First-principles data

- V3Tc3MnRu in R3m, (02-21) surface: r2SCAN+rVV10 surface energy per unit area 3.52 J/m^2
- TiO(SO3) in No. 166: r2SCAN+U+rVV10 net magnetic moment μ 0.00 Bohr magnetons per atom
- mohite (dicopper tin trisulfide), (001) face: r2SCAN+rVV10 surface energy per unit area 0.48 J/m^2
- NiNbF8 in No. 4: r2SCAN+U+rVV10 cell volume per atom 12.7 Å3/atom